DFT results

RuF5 + SiHCl3 → Ru(SiCl3)F4 + HF (silylation, gas phase) was studied in ωB97X-D3(BJ), where its reacting Ru-F bond length in reactant 1 equals 1.83 Å, its Mayer bond order in reactant 1 of the Ru–F bond involved in the reaction equals 0.89, its Ru partial charge in the first reactant (Hirshfeld scheme) equals 1.02 e, its reacting H-Si bond distance in reactant 2 equals 1.47 Å and its Mayer bond index for the H-Si bond that reacts in the second reactant equals 0.94.